| compound | system | functional | remark | result |
|---|---|---|---|---|
| O-vacancy defect near the interface of an amorphous ZrO₂ film on amorphous Al₂O₃ | 5.2 Å into the amorphous Al2O3 from interface 1 | DFT-r2SCAN | one site in one model; a nearby site is lower; a lower state of another sort isn't counted; a lower structure may be missing; the same calculation in HSE06 missed its lab check | thermodynamic charge-state transition energy (+2/0) measured from the valence band top of amorphous ZrO₂ 1.83 eV |
| extra O atom at an interstitial site near the amorphous ZrO₂/amorphous SiO₂ interface | 0.8 Å into the amorphous ZrO2 from interface 1, bonded to 2 O at charge +2, bonded to 3 Zr at charge -2 | DFT-HSE06 | one site in one model; a metastable level; the defect moves or rebonds away from this site; its depth differs with its charge; this method missed its lab check | thermodynamic charge-state transition energy (+1/0) measured from the valence band top of amorphous ZrO₂ 1.08 eV; (+1/0) charge transition level below the CBM of amorphous ZrO₂ 3.98 eV; thermodynamic charge-state transition energy (+1/0) measured from the valence band top of amorphous SiO₂ 1.78 eV; (+1/0) charge transition level below the CBM of amorphous SiO₂ 5.69 eV |